HSE06 on r2SCAN geometries gives a Ga atom (bonded to 4 O at 1.79 to 1.91 Å) (the higher in coupling of 2 such) in amorphous In-Ga-O with In:Ga = 1:5 (non-defective cell, melt-quench realization 4) (remark: such values missed their lab check; a learned potential made the glass) a ⁷¹Ga quadrupolar coupling constant C_Q of 29.1 MHz.
HISS gives the V<sub>Ga</sub>–Hf<sub>Ga</sub> center in β-gallium oxide (space group C2/m) (4-fold O-coordinated Ga site (mean distance 1.84 Å) and 4-fold O-coordinated Ga site (mean distance 1.84 Å), total magnetic moment 1 μB for q = -1 and 0 μB for q = -2, metastable configuration for q = -1) (remark: it has rearranged away from the named sites; one charge is never the lowest (negative U); the host also self-traps holes; from an extrapolated curve; such barriers missed their lab check, and real ones can be far lower) a classical activation energy for hole capture at charge -2, from the CC diagram of 0.10 eV.
rev-vdW-DF2//r2SCAN+rVV10 predicts that the reaction O-Mn(iPr-amd)* + H2O → O-Mn(OH)* + HiPr-amd (co-reactant's ligand exchange; following O-H* + Mn(iPr-amd)2 → O-Mn(iPr-amd)* + HiPr-amd; the grafted Mn is bonded to one O and one OH of the surface; iPr-amd = N,N'-diisopropylacetamidinato) on hydroxylated α-cristobalite SiO<sub>2</sub>(101) with 4.9 single silanols per nm² (slab model with a 1.63 nm² lateral cell) (remark: not checked against measurements) has an energy of adsorption before reaction, with negative values for bound states of -0.78 eV, an energy of the separated products relative to the separated reactants of 0.57 eV, an E<sub>rxn</sub> at the most stable site found (separated products vs. separated reactants) of 0.42 eV, a reaction energy from separated reactants to adsorbed products, before desorption of -1.00 eV and a desorption energy of the gaseous product of 1.58 eV.
binary-encounter-Bethe (BEB) theory on G0W0 levels//ωB97X-D3(BJ) gives gaseous MgCp(NCO) (name: (cyclopentadienyl)(isocyanato)magnesium) (remark: not checked against measurements) an electron energy at the ionization cross section maximum of 76 eV.
transition-state theory on r2SCAN+rVV10 predicts that the etch step CHF3(g) → CHF2 (on 3 Re) + F (on 1 Re) (CHF3 breaking its C-F bond) on bare Re(0001) surface (periodic surface cell, 1.05 nm² in area) (remark: not checked against measurements; a lower path may exist) has a log10 r (r in s⁻¹ per free site) from the gas phase at 1 Torr, 25 °C of -15.9, a log10 r (r in s⁻¹ per free site) from the gas phase at 1 Torr, 250 °C of -7.2, a log10 r (r in s⁻¹ per free site) from the gas phase at 1 Torr, 600 °C of -2.3, a log10 of the surface reaction rate constant in s⁻¹ at 25 °C, from the adsorbed state of -9.6, a log10 of the surface reaction rate constant in s⁻¹ at 250 °C, from the adsorbed state of 0.5 and a log10 of the surface reaction rate constant in s⁻¹ at 600 °C, from the adsorbed state of 6.0.
ωB97X-D3(BJ) gives the encounter complex in the gas-phase silyl-transfer reaction between InCl<sub>3</sub> and Si<sub>2</sub>Cl<sub>6</sub> yielding In(SiCl<sub>3</sub>)Cl<sub>2</sub> and SiCl<sub>4</sub> (S = 0) a molar entropy at 298 K and 1 bar referenced to the isolated reactants of -156.5 J/(mol K), a length of the additional In-Cl bond between the two reactants of 2.71 Å, an In–Cl Mayer BO (additional inter-reactant bond) of 0.28 and a Σq_Hirshfeld (atoms of reactant 1) of -0.20 e.
r²SCAN predicts that interstitial Pt in FeSi-type RuSi (space group P213) has a net atomic charge of Pt from Bader analysis, defect charge state +1 of -2.17 e, a net atomic charge of Pt from Bader analysis, defect charge state -1 of -2.26 e and a net atomic charge of Pt from Bader analysis, defect charge state -2 of -2.33 e.
rev-vdW-DF2 gives the reaction chd* → cyclo[CH2CHCHCHCHCH]* + H* on Rh(111) precovered with 1.3 hfac per nm² (1.57 nm² cell, chd: 1,3-cyclohexadiene, hfac: hexafluoroacetylacetonate) (remark: this method missed its lab check on clean surfaces' barriers; the clean surface's cell may differ in width; the clean surface's value is doubtful) a coverage-induced shift of the transition-state energy from its clean-surface value, both relative to the gas phase of -0.27 eV.
r2SCAN molecular dynamics gives one impact of a neutral 25 eV Ar atom on bare a-InGaZnO<sub>4</sub> surface (θ<sub>i</sub> = 0°, aim point 0.1 Å off the centre of the largest gap between the top atoms, impact parameters 1.13 Å to O (1.8 Å below the top) and 1.83 Å to Zn (2.4 Å below the top), T = 0 K, depth zero at the host's topmost atom and positive inward) (remark: the total energy wasn't well conserved; one trajectory, not a mean; a learned potential made the glass) a projectile kinetic energy E<sub>k</sub> at time 1.2 fs of 25.02 eV, a projectile kinetic energy E<sub>k</sub> at time 7.1 fs of 24.87 eV, a projectile kinetic energy E<sub>k</sub> at time 13.1 fs of 23.61 eV, a projectile kinetic energy E<sub>k</sub> at time 19.4 fs of 19.02 eV, a projectile kinetic energy E<sub>k</sub> at time 26.6 fs of 14.42 eV and a projectile kinetic energy E<sub>k</sub> at time 34.2 fs of 11.86 eV.
r2SCAN+rVV10 + harmonic transition-state theory on rescaled rev-vdW-DF2 geometries and vibrations predicts that fluorine ingress at the Co/Si-terminated (110) face of CoSi<sub>2</sub> (F coverage 9.9 nm⁻² (8 per cell), least strongly bound atom, lowest-energy adsorption site → lowest-energy subsurface site (depth ≤ 2.15 Å), others stay on the surface) (remark: not checked against measurements; the shallow and deep sites lie at nearly one depth; the layer reconstructs the surface, and other reconstructions may be lower; metastable, as a structure with a displaced host atom lies lower; the saddle leads to a state with another adatom moved) has a lg(k/s⁻¹) at 200 °C of -24.9, a lg(k/s⁻¹) at 300 °C of -18.4 and a lg(k/s⁻¹) at 400 °C of -13.9.
r²SCAN gives vacancy-mediated osmium diffusion in ruthenium aluminide (RuAl) (space group Pm-3m) (Al-substitutional, in a pair with V_Al, rich limits at Δμ<sub>i</sub> = 0 or zero vacancy formation energy, whichever is reached first, without other compounds) (remark: this method missed its lab check; an upper bound; a lower path may be missing; the vacancy wasn't relaxed in its final electronic state; diffusion in real samples may be far faster) a diffusion activation energy at the equilibrium vacancy concentration under Ru-rich conditions of 6.08 eV and a diffusion activation energy at the equilibrium vacancy concentration under Al-rich conditions of 7.51 eV.
HSE gives polar orthorhombic (Pca21) ZrO2 with Tb on 12.5% of the cation sites and compensating vacancies on 3.12% of the O sites (stress-free, one quasi-random Zr28Tb4O62 cell) (remark: not checked against measurements; a more distorted form of the stress-free polar phase is lower) an arithmetic mean of the Voigt and Reuss bulk moduli of 200 GPa and a Hill shear modulus, G<sub>H</sub> of 90 GPa.
HSE predicts that Ca1 In4 Ni1 (space group Cmcm) (remark: not checked against measurements) has a combined area of the spin-up and spin-down Fermi surfaces of 19.2 Å⁻², an average Fermi velocity of 10.0 ×10⁵ m/s and an electronic density of states at the Fermi energy, N(E<sub>F</sub>) of 0.290 states/(eV atom).
r²SCAN gives boron nitride (BN) (space group P6<sub>3</sub>mc) (wurtzite-type, sheared along [2-1-10] on (0001) with the remaining stresses relaxed to zero) a volumetric strain at a shear strain of 1.4% of 0.0 %, a volumetric strain at a shear strain of 3.5% of 0.0 %, a volumetric strain at a shear strain of 7% of 0.1 %, a volumetric strain at a shear strain of 10.5% of 0.2 %, a volumetric strain at a shear strain of 14% of 0.4 % and a volumetric strain at a shear strain of 17.5% of 0.6 %.
PBEsol on rescaled r2SCAN geometries gives Br migration by the interstitial mechanism in OsAl (space group Pm-3m) (remark: not checked against measurements; the small cell strains the interstitial, raising its energy; the small cell strains the saddle, raising its energy) a classical energy barrier to three-dimensional migration (no ZPE) of 1.03 eV and an E<sub>m</sub> for 3D diffusion (incl. r2SCAN ZPE) of 1.02 eV.
r2SCAN+rVV10 gives diffusion of the Si self-interstitial along the coincidence interface of Si-terminated CoSi2(111) with two sheets of graphene (3:7 surface unit cell match, twist angle 10.9°, graphene strain 0.1% and 0.1%) (remark: the same calculation in r2SCAN missed its lab check; an idealized interface; the defect's lowest form includes an antisite, and might come apart) a defect segregation energy, E<sub>seg</sub>, from the CoSi<sub>2</sub> bulk to the boundary (negative for attraction) of -1.53 eV.
r²SCAN predicts that a Ga atom (bonded to 5 O; 3.93 Å from the defect) at an O vacancy holding one H (charge -1; as H on metal; the missing O was bonded to 1 In and 2 Ga; nearest metals Ga at 1.6 Å, In at 1.7 Å, Ga at 2.1 Å, Ga at 3.2 Å and Ga at 3.8 Å) in amorphous In-Ga-O with In:Ga = 1:2 (remark: such values missed their lab check; a learned potential made the glass; metals trap two of the electrons, and in HSE06 such forms are almost never as stable as charge +1) has a ⁷¹Ga quadrupolar coupling constant C_Q of -23.1 MHz and an electric field gradient asymmetry parameter of 0.28.
RPBE//rev-vdW-DF2 gives the reaction Al(C2H5)3* → Al(C2H5)2* + C2H5* on Al-terminated Al3Ti(110) precovered with 2.9 CH3CH(CH3)O per nm² (1.4 nm² cell) (remark: the layer rearranges into a lower form than its reference; any barrier to entering the layer is left out) an E<sub>TS</sub> − E(gas-phase reactant) of 1.51 eV.
r²SCAN gives an N vacancy with added H and F near the interface of Al2O3 on GaN(0001) (in the GaN, 1.5 Å away from interface 1 with Al<sub>2</sub>O<sub>3</sub>, gallium face (0001)) (remark: one site in one model; includes a wider rearrangement of the stack; an unsure charge correction; not checked against measurements) a binding energy (positive if bound) relative to free H and F atoms, charge -3 before and after of 7.85 eV.
HSE predicts that the point defect C<sub>O</sub> in YAG (YAG) (remark: this charge state isn't settled) has a C–O nearest-neighbour bond length for charge +6 of 1.24 Å and a magnitude of the C displacement from its lattice site for defect charge +6 of 2.64 Å.
r2SCAN molecular dynamics predicts that the recoil ejection of Cu from the surface of initially bare Cu(111), then modified (added O: 6.1 per nm²) (kick along the outward normal to the Cu atom, which has 9 Cu-Cu and 1 Cu-O bonds to the surface and lies 1.13 Å below the highest atom, 0.66 nm² cell at 0 K, one trajectory after a recoil of 7.139 eV) has a F<sub>restoring</sub> on Cu at t = 12.89 fs of 1.74 eV/Å, a F<sub>restoring</sub> on Cu at t = 23.27 fs of 0.97 eV/Å, a F<sub>restoring</sub> on Cu at t = 36.31 fs of 1.33 eV/Å, a F<sub>restoring</sub> on Cu at t = 47.91 fs of 1.68 eV/Å, a F<sub>restoring</sub> on Cu at t = 63.17 fs of 1.64 eV/Å and a F<sub>restoring</sub> on Cu at t = 80.34 fs of 1.81 eV/Å.
HISS gives a near-interface V_Si in the Si(001)/SiO<sub>2</sub> system, interface model 3 (Δz = 3.4 Å into Si from interface 1, site with coordination 4 (all Si)) (remark: one site in one model; a nearby site is lower; a lower state of another sort isn't counted; includes a wider rearrangement of the stack; the same calculation in HSE06 missed its lab check) a (0/-1) charge transition level above the Si VBM of 1.13 eV.
LDA on rescaled PBEsol geometries predicts that the open step along [11-2] on the Ti-ended (111) surface of TiN (space group Fm-3m) (unreconstructed, one layer high, from the vicinal (375) surface with terraces 7.4 Å wide, second lowest-energy edge termination in PBEsol at midway chemical potentials, whose least coordinated atom is Ti with 2 neighbours, stoichiometric) (remark: the same calculation in r2SCAN+rVV10 missed its lab check; the unreconstructed terrace may be unstable against steps) has a formation energy per step-edge period of 772 meV and a step line energy of 150.8 meV/Å.
r2SCAN on HSE06 geometries gives the point defect Ag<sub>Ge</sub> in germanium (Ge) (at the measured lattice, charge -2, spin 1/2, about Cs symmetry, nucleus: Ge with 4 Ge at 2.44 to 2.45 Å, 3.99 Å from the atom with the most spin, mean of 3 alike) (remark: probably depends on the cell's size; sensitive to the k-mesh; the isotropic part lacks core polarization) a ⁷³Ge Fermi contact hyperfine interaction of -7.52 MHz and a ⁷³Ge dipolar hyperfine constant T (A∥ = a<sub>iso</sub> + 2T) of -1.26 MHz.
ωB97M-V//ωB97X-D3(BJ) predicts that the gas-phase dissociation VCl3(OtBu)⁺ → VCl2(OtBu)⁺ + Cl (remark: not checked against measurements) has a fragmentation energy at 0 K of 2.87 eV.
ωB97M-V//ωB97X-D3(BJ) gives the gas-phase dissociative ionization e⁻ + NbF4(NEtMe) → NbF3(NEtMe)⁺ + F + 2 e⁻ (remark: not checked against measurements) a 0 K thermochemical threshold energy of 12.10 eV.
HISS gives a Ga vacancy near the interface of SiO2 on the polar faces of Al0.25Ga0.75N (1.2 Å into the Al0.25Ga0.75N from interface 2, the N face, (000-1), of Al0.25Ga0.75N against SiO2, at a site bonded to 4 N, Fermi level at the VBM of Al0.25Ga0.75N, against α-Ga) (remark: one site in one model; the defect moves or rebonds away from this site; not converged with the cell's size; an unsure charge correction; a hybrid's energy for a metal is a doubtful reference; not checked against measurements) an E<sub>f</sub> (q = -3) of 13.54 eV.
ωB97X-D3(BJ) predicts that Rh(C<sub>2</sub>H<sub>4</sub>)<sub>2</sub>(acac) + CH<sub>4</sub> → RhH(C<sub>2</sub>H<sub>4</sub>)<sub>2</sub>(acac)(CH<sub>3</sub>) (gas phase, oxidative addition) (acac: acetylacetonate) (remark: a species has a lower, rearranged form) has a distance in the product between the formerly bonded C and H atoms of 2.42 Å, a C–H Mayer bond order in the product (broken bond) of 0.04, a length of the newly formed Rh–C bond in the product of 2.02 Å, a Rh–C Mayer bond order in the product (new bond) of 1.02, a length of the newly formed Rh–H bond in the product of 1.53 Å and a Rh–H Mayer bond order in the product (new bond) of 0.85.
rev-vdW-DF2//r2SCAN+rVV10 predicts that the etch step *SbH + HBr(g) → Br (on 1 Ga) + *SbH-H (HBr splitting its H-Br bond; once the site has reacted with 1 HBr) on (110) face of GaSb with no preadsorbed species (simulation box with 1.58 nm² in-plane area) (remark: not checked against measurements; a barrierless path may exist) has an E(TS) − E(adsorbed reactants) of 0.60 eV, a TS energy relative to isolated reactants of -0.10 eV and a reverse activation barrier of 0.50 eV.
r2SCAN+rVV10 predicts that a shorted capacitor of wurtzite Al0.86Sc0.14N (0001) between N-ended NbN(111) electrodes (8 cation planes thick, ordered alloy with zigzag chains of the rarer cation, rock-salt NbN strained to fit the film, single domain) (remark: not checked against measurements; an electrode reconstructed; an interface reacted) has an out-of-plane internal field E<sub>int</sub> in the film (positive if parallel to the polarization) of -3.3 MV/cm.
ωB97M-V/SMD//B3LYP-D4 gives aqueous-phase Sc(OH)<sub>2</sub>(H<sub>2</sub>O)-OSi(OH)<sub>3</sub> (starting structure, before any attack on the bond at the dash) a WBI of the Sc–O bond to the leaving group of 0.64, an IAO partial charge of the central Sc of 1.48 e, an IAO charge on the leaving O of -1.02 e, an orbital energy of the HOMO of -10.788 eV and a LUMO energy (may be a diffuse state) of 0.459 eV.
transition-state theory on ωB97M-V//r2SCAN+rVV10 predicts that the ligand transfer F* + Hacac → acac* + HF, which hands acac to a top Si atom (originally bonded to 3 N and 1 F) on (0001) surface of β-Si<sub>3</sub>N<sub>4</sub> covered with 6.0 F/nm² and 6.0 NH/nm² (periodic surface cell, 1.50 nm² in area) (remark: r2SCAN+rVV10 missed its lab check on barriers) has a log10 of the surface reaction rate constant in s⁻¹ at 150 °C, from the adsorbed state of -10.9, a log10 of the surface reaction rate constant in s⁻¹ at 250 °C, from the adsorbed state of -6.4 and a log10 of the surface reaction rate constant in s⁻¹ at 350 °C, from the adsorbed state of -3.3.